DFT results

Pt₂Zn [P2/m, No. 10] / DFT (r2SCAN) / cell volume per atom 14.6 Å³ per atom
Cs₂AgYF₆ [Fm3̄m, No. 225] / r2SCAN+rVV10 / cell volume per atom 19.2 Å³ per atom
Na₂BiSbO₆ [R3, No. 146] / DFT (r2SCAN) / cell volume per atom 13.6 Å³ per atom
CoGeTeO₆ [P4̄2₁m, No. 113] / r2SCAN+U / cell volume per atom 10.5 Å³ per atom
MgNiCrO4 [P4122] / r2SCAN+U / cell volume per atom 10.3 Å³ per atom
Na2LaNbO5 [P4/nmm] / DFT (r2SCAN) / cell volume per atom 15.1 Å³ per atom
Zn₃B₇As₂N₇ [P3, No. 143] / DFT (r2SCAN) / cell volume per atom 19.4 Å³ per atom
PdHf₁₈Sn₅O₄₈ [C2, No. 5] / B3LYP / cell volume per atom 12.4 Å³ per atom